DFT results

Task: estimate the r²SCAN+rVV10 result for the etch step (*Ge)SiBr3 + HBr(g) → *GeH + SiBr4(g) (HBr breaking the last Si-Ge back bond) on Ge(111), with one H on each top Ge atom (1.25 nm² cell) (remark: its k-points omit Γ, so the gap may be too wide).
Answer: pre-reaction highest occupied energy level of the slab with respect to vacuum -4.96 eV, lowest unoccupied level of the slab relative to the vacuum level before reaction -3.47 eV, E_HOMO of the reacted slab (E_vac = 0, any gas product removed) -4.69 eV and E_LUMO of the reacted slab (E_vac = 0, any gas product removed) -3.20 eV

Task: estimate the r²SCAN+rVV10 result for the reaction O-BEt2* + NH3 → O-BEt(NH2)* + C2H6 (co-reactant's ligand exchange; following O-H* + BEt3 → O-BEt2* + C2H6; the grafted B is bonded to one O of the surface) on (101)-oriented alpha-cristobalite SiO2 with a silanol number of 4.9 OH/nm2 (all single silanols) (1.63 nm² cell).
Answer: vacuum-aligned highest occupied eigenvalue of the initial slab -6.78 eV, slab LUMO energy relative to vacuum before the reaction step -1.40 eV and change in outward electric dipole moment per cell on forming the activated complex from the unreacted surface 0.50 e Å

Q: What does r²SCAN+rVV10 give for the etch step (*Si)SiH3 + *Si-H → *Si-*Si + SiH4(g) (SiH4 leaving, with a neighbour's H; once the site has reacted with 2 H2) on Si(110), with one H on each top Si atom (1.25 nm² cell) (remark: its k-points omit Γ, so the gap may be too wide; may include the relief of strain in an etched pit)?
A: The E_HOMO of the reacted slab (E_vac = 0, any gas product removed) is -5.33 eV and the E_LUMO of the reacted slab (E_vac = 0, any gas product removed) is -3.47 eV.

Task: estimate the r²SCAN+rVV10 result for the etch step (*Ge)2GeCl2 + HCl(g) → (*Ge)GeCl3 + *GeH (HCl breaking the Ge-Ge back bond; once the site has reacted with 1 HCl) on Si0.5Ge0.5(100)-(2×1), with one Cl on each dimer atom (at the Ge that starts bonded to Cl at 2.17, Cl at 2.18, Ge at 2.45 and Ge at 2.46 Å, whose 2.46 Å bond breaks, 1.22 nm² cell) (remark: includes the strain of a crowded layer; its k-points omit Γ, so the gap may be too wide; one random arrangement of the alloy).
Answer: pre-reaction highest occupied energy level of the slab with respect to vacuum -6.32 eV and lowest unoccupied level of the slab relative to the vacuum level before reaction -4.81 eV

Q: What does r²SCAN+rVV10 give for the etch step (*N)2(*NH)Si(CF3) + HF(g) → (*N)2(*NH)SiF + CHF3(g) (HF replacing CF3) on β-Si3N4(0001) with surface group densities of 6.0 nm⁻² for NH2 and 6.0 nm⁻² for NH (1.50 nm² cell)?
A: The E_HOMO of the reacted slab (E_vac = 0, any gas product removed) is -4.42 eV, the E_LUMO of the reacted slab (E_vac = 0, any gas product removed) is -0.57 eV and the shift in the out-of-plane dipole per cell relative to the pre-step surface (positive toward vacuum, after reaction and loss of any volatile product) is 0.17 e Å.